Formula, Case, Functional, Remark, Result
"layered hexagonal Al₀.₇₅Sc₀.₂₅N with Zr donors on 6.25% of the cation sublattice and compensating metal-site vacancies on 2.08% of it, flat layers imposed", "clamped to the wurtzite phase's (0001) plane at -2% biaxial strain, one quasi-random Al32Sc12Zr3N48 cell", HSE06 on r2SCAN+rVV10 geometries, not checked against measurements, energy above the wurtzite film 315.6 meV per formula unit
diffusion of the Ru self-interstitial along the coincidence interface of RuAl(110) with N-terminated TiN(111), "matched at 13:21 surface cells, rotated by 11.3°, TiN strained by 1.7% and -1.2%", r2SCAN, "this method missed its lab check; an idealized interface; metastable, as the host can rebuild around the defect", segregation energy referenced to the identical defect in bulk RuAl (negative values favor segregation) -1.22 eV
bare Rh(111), "C atom (in C2H5N; bonded to 2 H and N, and to Rh of the surface) of the adsorbed product of the step NMe2* → MeN=CH2* + H* (earlier: NMe2 is adsorbed alone), coverage 1.01 per nm²", RPBE ΔSCF on r2SCAN+rVV10 geometries, not checked against measurements; the product may have lower forms, "core-level C 1s binding-energy shift (relative to C bonded to 3 H and N in gaseous HNMe2, after adding the adsorbate-free surface's work function) -2.30 eV"
the gas-phase protolysis Ti(N(CH3)2)3Cp + N2H4 → Ti(N(CH3)2)3(NH2NH) + CpH, -, PW6B95-D3(BJ)//ωB97X-D3(BJ), the same calculation in ωB97M-V missed its lab check on transition metals' reaction enthalpies, ΔH_rxn at 298 K 53.8 kJ/mol